MACE-MPA-0 (machine-learned potential) gives Cl1 Mn2 N1 (P-4m2) a bulk modulus of 69 GPa.